orthorhombic Hf4NiN2(130) slab (Cmcm, orthorhombic) by PET-MAD, on structures that it relaxed and DFT didn't (remark: on (130), next to Hf and Ni) => barrier to splitting adsorbed N2 by a learned potential, which relaxed the structures 0.88 eV, transition-state energy for splitting N2 by a learned potential, which relaxed the structures -1.99 eV, energy of N2's fragments side by side by a learned potential, which relaxed the structures -5.37 eV